Calculated properties

crystal  theory  closest C(ads)–Ru(surf) contact [angstrom]  closest O(ads)–Ru(surf) contact [angstrom]  largest C-C bond length inside the adsorbate [angstrom]  length of the C–O bond in the adsorbed state [angstrom]
CCHCHCCCH2CH2CO on the (0001) surface of ruthenium  rev-vdW-DF2  2.00  2.14  1.53  1.27